Simulation summary

Q: What does r²SCAN give for an O atom (bonded to 1 In, 1 Ga and 1 Zn; to 1 In, 1 Ga and 2 Zn without the defect; 2.96 Å from the defect) at interstitial H (charge -1; as H on metal; nearest metals Zn at 1.7 Å, In at 2.0 Å, Ga at 2.4 Å, Zn at 3.0 Å and Ga at 3.1 Å) in amorphous InGaZnO4 quenched at 3 K/ps (remark: such values missed their lab check; a learned potential made the glass; usually not the lowest form at this charge)?
A: The quadrupole coupling C_Q of ¹⁷O is 3.43 MHz and the field-gradient asymmetry η is 0.43.